| Formula | Case | Method | Remark | Result |
|---|---|---|---|---|
| gaseous RhH2Cl⁺ | doublet, rearranged, cation of: chlorodihydridorhodium | ωB97X-D3(BJ) | a ground state's spin is unsure | ZPE 0.444 eV |
| Ga DB (As_2O back-bonded) near Al2O3/GaAs(001) with Ga termination | 0.5 Å into the GaAs from interface 2, the lower cation-terminated (001) face of GaAs against Al2O3, total charge 0, reaction: Ga• + HF → Ga-F + H | r2SCAN+rVV10 | one path at one site in one model; the released atom ends up bonded, not free; not checked against measurements | E_a,fwd 0.11 eV |
| reaction Ir(C2H4)2Cp(g) + 9/2 N2H4(g) → Ir(s) + 9 HCN(g) + 11 H2(g) | - | ωB97M(2) with measured sublimation enthalpies | the same calculation in ωB97M-V missed its lab check | enthalpy of reaction at 298 K 6.56 eV |
| (001) face of silicon (2×1 structure, rest of the surface covered with H) | band of the twist of BH2 bonded to Ge and Si (mixed with the wag of H bonded to B and Si; one mode per cell) at the reacting site after the step B2H6(g) → BH3* + BH3(g) (at the two atoms of one dimer (bare Si and bare Ge)), 2.4 nm² surface cell | DFT-PBEsol | not checked against measurements; the product may have lower forms; rough, from few k-points | in-plane IR intensity per cell (x + y) 1.3 km/mol |
| sapphire (Al2O3) | C(O), charge -1, spin 1/2, about C2 symmetry, nucleus: C with 4 Al at 1.88 to 1.97 Å, part of the defect and with the most spin | hybrid DFT (HSE06) | - | carbon-13 contact hyperfine coupling 28.4 MHz; axial component b of the carbon-13 hyperfine tensor (A∥ = a + 2b) 64.6 MHz; spin-up minus spin-down electron count in the atom's Voronoi cell 0.733 electrons; s-orbital spin population in the atom's PAW sphere 0.016 electrons; N_p↑ − N_p↓ in the atom's PAW sphere 0.360 electrons |
| amorphous Ga-Zn oxide (Ga:Zn = 1:5) | Ga atom (bonded to 4 O at 1.78 to 1.88 Å), defect-free, quenched sample 1 | r2SCAN with semicore states | such values missed their lab check; a learned potential made the glass | ⁷¹Ga quadrupole coupling constant (C_Q) -22.6 MHz |
| non-crystalline In-Ga oxide of metal composition In:Ga = 1:2 | In atom (neighbours O at 2.13, 2.13, 2.20, 2.23 and 2.34 Å; H at 1.84 Å; nearest metal Ga at 3.03 Å; 1.84 Å from the defect) at interstitial H (charge -1; as H on metal; nearest metals In at 1.8 Å, Ga at 2.1 Å, Ga at 3.1 Å, Ga at 3.4 Å and Ga at 3.7 Å) | DFT (r2SCAN) | not checked against measurements; a learned potential made the glass; usually not the lowest form at this charge; without the cell's charged background, about 0.2 eV higher per unit of positive charge; with the core hole its sign may differ | initial-state In 1s core-level binding energy shift relative to the In average in the defect-free film -0.61 eV; ΔE_B(In 1s, initial state) with respect to the same site in the defect-free cell -0.47 eV |
| reaction Co(NO)* → Co* + NO* on Si-terminated CoSi2(111) precovered with 2.7 Co per nm² | supercell area of 1.12 nm² | r2SCAN+rVV10//rev-vdW-DF2 | this method puts whole depositions too far uphill; may include the slab's own magnetism; the program warned about an electronic state | ΔE_r (each adsorbed species calculated separately) -0.04 eV |